Computed values

AgGaSi3H2Cl3 in P-1 | HSE06 with spin-orbit coupling where it matters, at 300 K | density-of-states mass of the holes in HSE06: 1.27 mₑ
Mg2Be6Te3Se5 in #1 | HSE06 with spin-orbit coupling where it matters, at 300 K | density-of-states mass of the holes in HSE06: 0.52 mₑ
Ga3AlN4 in #31, carriers: holes | HSE06 with spin-orbit coupling where it matters, at 300 K | density-of-states mass of the holes in HSE06: 2.23 mₑ
Be4ZrN4 in #125 | HSE06 with spin-orbit coupling where it matters, at 300 K | density-of-states mass of the holes in HSE06: 1.93 mₑ
ScGa3N4 in #63, carriers: holes | HSE06 with spin-orbit coupling where it matters, at 300 K | density-of-states mass of the holes in HSE06: 3.39 mₑ
CaBePF in #166, carriers: holes | HSE06 with spin-orbit coupling where it matters, at 300 K | density-of-states mass of the holes in HSE06: 1.67 mₑ
MgZnBe3Se3S2 in #36, carriers: holes | HSE06 with spin-orbit coupling where it matters, at 300 K | density-of-states mass of the holes in HSE06: 1.21 mₑ
Cd2Zn2TeSe3 in #5 | HSE06 with spin-orbit coupling where it matters, at 300 K | density-of-states mass of the holes in HSE06: 0.62 mₑ
Be3TeSe2 in #9 | HSE06 with spin-orbit coupling where it matters, at 300 K | density-of-states mass of the holes in HSE06: 0.53 mₑ
Mg3Be4Te7 in #4, carriers: holes | HSE06 with spin-orbit coupling where it matters, at 300 K | density-of-states mass of the holes in HSE06: 0.56 mₑ
CuBeAl2GeAs3S2 in C222, carriers: holes | HSE06 with spin-orbit coupling where it matters, at 300 K | density-of-states mass of the holes in HSE06: 0.59 mₑ
diamond cubic Si in Fd-3m | HSE06 with spin-orbit coupling where it matters, at 300 K | density-of-states mass of the holes in HSE06: 0.85 mₑ
BaAl2Te4 in #97 | HSE06 with spin-orbit coupling where it matters, at 300 K | density-of-states mass of the holes in HSE06: 0.68 mₑ
Cu2CdGeSeS3 in Cm | HSE06 with spin-orbit coupling where it matters, at 300 K | density-of-states mass of the holes in HSE06: 1.06 mₑ
GaAlP2 in #33, carriers: holes | HSE06 with spin-orbit coupling where it matters, at 300 K | density-of-states mass of the holes in HSE06: 0.75 mₑ
AgGaSi3H2Br2Cl in #2, carriers: holes | HSE06 with spin-orbit coupling where it matters, at 300 K | density-of-states mass of the holes in HSE06: 1.15 mₑ